wurtzite AlN, molybdenum at an interstitial site, defect charge q = 0, n_def = 1 × 10^20 cm^-3, orientation-averaged by PBEsol (partly with r²SCAN force constants) + T-matrix and Boltzmann transport (remark: the same calculation in r2SCAN missed its lab check; from a small supercell, whose images affect the defect strongly) -> decrease in the lattice contribution to the thermal conductivity at 300 K 64 %, 300 K thermal resistivity rise due to defects 5.8 m K/kW
ZnGaInO4 in P2/m, iridium incorporated on the gallium sublattice, Ga and Zn ordered in rows, charge +3, spin 1/2, about Cs symmetry, nucleus: In with 6 O at 2.12 to 2.31 Å, 3.71 Å from the atom with the most spin, mean of 2 alike by r²SCAN on HSE06 geometries (remark: the sign means little, as η is near 1) -> CQ(¹¹⁵In) 159 MHz
amorphous In-Ga-Zn-O (In:Ga:Zn = 4:2:3), In atom (neighbours O at 2.01, 2.03, 2.11 and 2.11 Å; nearest metal Zn at 3.20 Å; 2.57 Å from the defect) at an O vacancy (charge +2; the missing O was bonded to 2 In and 1 Zn; nearest metals Zn at 2.0 Å, In at 2.4 Å, In at 2.6 Å, In at 3.1 Å and Zn at 3.1 Å) by DFT (r2SCAN) (remark: such values missed their lab check, which had only other elements; a learned potential made the glass) -> C_Q (e²qQ/h) of ¹¹⁵In 326 MHz, electric field gradient asymmetry parameter 0.41
ion-pair production in the gas phase (e + VOF → VO⁺ + F⁻ + e) by B2GP-PLYP-D3(BJ)//ωB97X-D3(BJ) (remark: not checked against measurements) -> thermochemical threshold at 0 K 9.53 eV
gas-phase dipolar dissociation e⁻ + Mo(OH) → Mo⁺ + OH⁻ + e⁻ by CCSD(T)//ωB97X-D3(BJ) (remark: not checked against measurements) -> thermochemical threshold at 0 K 8.89 eV
Ge(100)-(2×1), with one Cl on each dimer atom, etch step (*Ge)GeCl3 + HCl(g) → *GeH + GeCl4(g) (HCl breaking the last Ge-Ge back bond; once the site has reacted with 2 HCl), 1.28 nm² cell by r²SCAN+rVV10 (remark: includes the strain of a crowded layer; its electronic state is in doubt; the saddle covers only a later part of the step; the saddle may be that of another motion) -> interatomic Ge-Cl distance in the activated complex (bond made by the reaction) 3.10 Å, interatomic Ge-H distance in the activated complex (bond made by the reaction) 2.37 Å, Cl-H separation at the saddle point (bond broken in the reaction) 1.32 Å, Ge-Ge distance at the transition state, a bond that the reaction breaks 6.60 Å, lower limit of the imaginary vibrational frequency at the transition state 16 1/cm
2-atom rhodium cluster on the (0001) surface of ruthenium, lowest in energy among the heaped or upright isomers by r²SCAN+rVV10 -> shortest Rh-Rh distance in the cluster 2.35 Å, d_min to surface Ru 2.43 Å, total Bader charge of the cluster -0.13 e, net spin magnetisation of the cluster by Hirshfeld partitioning 2.4 Bohr magnetons, cluster/support interaction energy with the isolated cluster kept at its adsorbed geometry (positive for attraction) 4.69 eV
rutile TiO2 with 2 Ga for Ti and 2 interstitial Li in 8 formula units, lowest arrangement found, stress-free, space group C2, the ideal rutile cell's axes a ≤ b by DFT-PBEsol (remark: not checked against measurements; functionals give different forms of the rutile cell) -> unit cell parameter a 4.946 Å, b lattice parameter 4.973 Å, lattice constant c 2.873 Å, volume per f.u. 34.98 Å³, max. cell-angle deviation from 90° 8.2 deg
gaseous RuCpMe(CO)2, name: dicarbonyl(cyclopentadienyl)(methyl)ruthenium by ωB97M-V//ωB97X-D3(BJ) -> ruthenium 4d content of the orbital vacated by vertical electron removal 52 %, carbon 2p content of the orbital vacated by vertical electron removal 33 %, oxygen 2p content of the orbital vacated by vertical electron removal 11 %, r_rms of the orbital vacated on vertical ionisation 1.8 Å
reaction Ta(CH3NCH2)(N(CH3)2)4* → Ta(N(CH3)2)4* + CH3NCH2* on Al-terminated Al3Ta(110) by optB88-vdW//rev-vdW-DF2 (remark: the same calculation in rev-vdW-DF2 missed its lab check) -> forward activation barrier from the adsorbed reactant 1.01 eV
amorphous In-Ga-Zn-O (In:Ga:Zn = 1:4:1), Zn atom (bonded to 4 O and 1 H; to 4 O without the defect; 1.71 Å from the defect) at interstitial H (charge -1; as H on metal; nearest metals Ga at 1.5 Å, Zn at 1.7 Å, Ga at 2.9 Å, Ga at 3.3 Å and Ga at 3.4 Å) by HSE06 on r²SCAN geometries (remark: such values missed their lab check; a learned potential made the glass; usually not the lowest form at this charge) -> nuclear quadrupole coupling constant C_Q of ⁶⁷Zn 7.7 MHz
tetragonal rutile SnO2, indium at an interstitial site, most stable configuration on the diffusion path by hybrid DFT (HSE06) (remark: a rival form or path lies close; not checked against measurements) -> lowest principal elastic dipole moment at charge +3 and EF = Ev (positive sign: defect expands the lattice) 12.1 eV, intermediate principal value of the elastic dipole tensor (positive = expansive) for charge state +3, Fermi level at the VBM 21.0 eV, largest principal value of the elastic dipole tensor in charge state +3 with the Fermi level at the VBM (positive for lattice expansion) 29.2 eV
bare TiN(100), Si atom (in H9NSi3; bonded to 4 H and N, and to N of the surface) of reacted trisilylamine (rearranged), coverage 0.86 per nm² by PBEsol ΔSCF on r²SCAN+rVV10 geometries (remark: its lab check passed, but had no case like this; other products may be lower) -> Si 2p3/2 core-level binding energy (CLBE, Fermi-level reference, aligned to one measured peak) 101.30 eV
the gas-phase dissociative ionization e⁻ + GaCl(NEtMe) → Ga(NEtMe)⁺ + Cl + 2 e⁻ by PBE0-D3(BJ)//ωB97X-D3(BJ) (remark: not checked against measurements) -> thermochemical threshold at 0 K 9.75 eV
gas-phase silylation Ni(acac)2 + Si2H6 → Ni(SiH3)(acac) + SiH3OC(CH3)(CHC(CH3)(O)), acac: acetylacetonate by transition-state theory with Eckart tunneling on PW6B95-D3(BJ)//ωB97X-D3(BJ) (remark: not checked against measurements; a ground state's spin is unsure) -> log10 k at 100 °C (high-pressure limit, k in cm³ molecule⁻¹ s⁻¹) -27.7, log10 k at 200 °C (high-pressure limit, k in cm³ molecule⁻¹ s⁻¹) -25.2, log10 k at 300 °C (high-pressure limit, k in cm³ molecule⁻¹ s⁻¹) -23.5, log10 k at 400 °C (high-pressure limit, k in cm³ molecule⁻¹ s⁻¹) -22.3
amorphous Ga-Zn oxide (Ga:Zn = 2:1), O atom (of a hydroxyl; neighbours Ga at 1.90 Å (which has 4 O), Zn at 1.99 Å (4 O), Zn at 2.19 Å (4 O); H at 1.005 Å; 1.01 Å from the defect) at interstitial H (charge -1; as a hydroxyl; nearest metals Ga at 2.4 Å, Zn at 2.4 Å, Ga at 2.7 Å, Ga at 2.9 Å and Ga at 2.9 Å) by HSE06 on r²SCAN geometries (remark: such values missed their lab check; a learned potential made the glass; metals trap two of the electrons, and in HSE06 such forms are almost never as stable as charge +1; includes a lasting rearrangement of the glass) -> oxygen-17 quadrupolar coupling C_Q -4.12 MHz, electric field gradient asymmetry parameter 0.86
Si–Cl bond cleavage in SiCl(OH)2-Cl by OH⁻ in aqueous solution, reactants plus 3 explicit H2O, etchant conc. 1 M, direct non-adduct route by PBE0-D3(BJ)/SMD//B3LYP-D4 (remark: this method missed its lab check) -> overall free-energy barrier ΔG‡ (25 °C, largest climb from the reactants or any earlier minimum) 54.9 kJ/mol, lg(k/s⁻¹) per bond from Eyring theory at 25 °C and c(etchant) = 1 mol/L 3.2
4H-SiC in P6_3mc, boron incorporated on the carbon sublattice neighboring a carbon vacancy, 4H polytype, charge 0, spin 1/2, on the quasi-cubic site of C and the quasi-cubic site of C, about C1 symmetry, nucleus: Si with 3 C at 1.87 to 1.92 Å, 3.21 Å from the atom with the most spin by PBEsol on HSE06 geometries (remark: the isotropic part lacks core polarization) -> isotropic HFCC of ²⁹Si -164 MHz, anisotropic part b of the silicon-29 hyperfine interaction (where A∥ = a + 2b) -17.4 MHz
pristine NiAl (110) facet, surface Al atom (bonded to 6 Ni and 3 Al, and to N of the adsorbate; 0.2 Å above the adsorbate-free surface's top heavy atom) beside intact adsorbed SiH3(NEt2), θ = 1.08 nm⁻² by RPBE ΔSCF on r²SCAN+rVV10 geometries (remark: its lab check passed, but had no case like this; its calibration, in a metal, may not carry over) -> Al 2p3/2 core-level binding energy (CLBE, Fermi-level reference, aligned to one measured peak) 72.91 eV
gaseous Pd(hfac)⁺, singlet, cation of: (hexafluoroacetylacetonato)palladium by r²SCAN-D4//ωB97X-D3(BJ) -> singlet–triplet electronic energy gap (ET − ES) 0.63 eV
the gas-phase dissociative electron attachment e⁻ + SiCl3(OCH2CF3) → SiCl3 + OCH2CF3⁻ by PBE0-D3(BJ)//ωB97X-D3(BJ) (remark: not checked against measurements) -> thermochemical threshold at 0 K 2.38 eV
rutile TiO2 in P42/mnm, interstitial Cl by hybrid DFT (HSE06) (remark: a lower state may be missing; the guest may have taken a host atom's site; this method missed its lab check) -> highest stable charge q 1 e, minimum stable charge q_min -1 e
wurtzite ZnO in P63mc, vacancy of O next to a vacancy of Zn, charge 0 by DFT (r2SCAN) -> average Bader charge of 2 O atoms 2.6 Å from the defect center -1.24 e, atoms-in-molecules (AIM) charge of one oxygen atom 2.7 Å from the defect's center -1.24 e, average Bader charge of 3 Zn atoms 2.9 Å from the defect center 1.21 e, atoms-in-molecules (AIM) charge of one zinc atom 3.1 Å from the defect's center 1.28 e, average Bader charge of 2 Zn atoms 3.3 Å from the defect center 1.27 e, atoms-in-molecules (AIM) charge of one zinc atom 3.4 Å from the defect's center 1.27 e
diamond cubic Si in Fd-3m, scandium at an interstitial site, total magnetization (μB): 1 for q = +2, 2 for q = +1 by DFT (r2SCAN) (remark: the spin is unsure) -> configuration coordinate displacement ΔQ for the +2/+1 transition 0.81 amu^½ Å, max. atomic displacement, +2/+1 0.06 Å
polar orthorhombic (Pca21) HfO2 with Te on 12.5% of the cation sites, stress-free, one quasi-random Hf28Te4O64 cell, uniform polarization reversal through the tetragonal structure by HSE06 on r²SCAN+rVV10 geometries (remark: the tetragonal structure is distorted) -> theoretical energy gap (at the transition state) 4.45 eV
OSG (SiCOH) with one methyl group per Si atom (modeled as Si22C22O33H66), reaction Si-O + HBr → Si-Br + H-O of one molecule with one Si-O bond, at one 1.64 Å bond picked for a low transition state, with the attacked Si bonded to O at 1.61, O at 1.64, O at 1.64 and C at 1.84 Å, and the leaving O to 2 Si at an angle of 127° to the bond by rev-vdW-DF2 on r²SCAN+rVV10 geometries (remark: the same calculation in r2SCAN+rVV10 missed its lab check on reaction energies; the glass is a bond-switching model) -> energy of the product minus that of the free molecule plus the empty glass 0.23 eV
2H-WSe2, selenium vacancy neighboring a selenium vacancy, 2H polytype, at the measured lattice, charge 0, atom: W with 4 Se at 2.53 to 2.54 Å and 2 W at 2.80 Å, 2.3 Å from the defect by HSE06 ΔSCF on r²SCAN geometries (remark: such values missed their lab check, which had only other elements) -> W 4f core-level shift relative to the perfect crystal 0.01 eV
h-BN in P63/mmc, vacancy of B next to a vacancy of N, at the measured lattice, charge -1, spin 1/2, about C2v symmetry, nucleus: N with 2 B at 1.39 to 1.40 Å, with the most spin, mean of 2 alike by r²SCAN on HSE06 geometries (remark: the sign means little, as η is near 1) -> ¹⁴N nuclear quadrupole coupling constant -0.86 MHz
ionizing electron–FeH(CO)3 collision producing FeH(CO)2 + CO⁺ + 2e in the gas phase by r²SCAN-D4//ωB97X-D3(BJ) (remark: not checked against measurements; a ground state's spin is unsure) -> thermochemical threshold at 0 K 16.08 eV
freestanding HfO2 membrane with (100) faces and 6 cation layers, derived from the monoclinic P21/c polymorph, 1 O adsorbed as peroxide per 27 Å² cell on each surface by r²SCAN+rVV10 (remark: not checked against measurements) -> mean bond length of peroxide O bound to 2 cations (at the face with the higher vacuum level) 2.15 Å, mean Bader charge of peroxide O bound to 2 cations (at the face with the higher vacuum level) -0.70 e
bare α-Al2O3(0001), surface Al atom (bonded to 3 O, and to S of the adsorbate; 0.3 Å above the adsorbate-free surface's top heavy atom) beside intact adsorbed EtSH, coverage 0.73 per nm² by r²SCAN on r²SCAN+rVV10 geometries -> net Bader charge of the aluminum atom in the ground state 2.45 e, Bader charge on core-ionised Al, counting the hole's positive charge 2.83 e
OH-terminated β-Ga2O3(010) (5.8 terminal and 5.8 bridging groups per nm²) with 5.8 HCl adsorbed per nm², 1.37 nm^2 surface supercell by r²SCAN+rVV10 (remark: a rebuilt layer, which a real surface needn't reach) -> valence-band maximum (VBM) of the upper half-slab on the absolute vacuum scale -7.19 eV, lowest unoccupied state in the upper half of the slab, referenced to the vacuum level -3.63 eV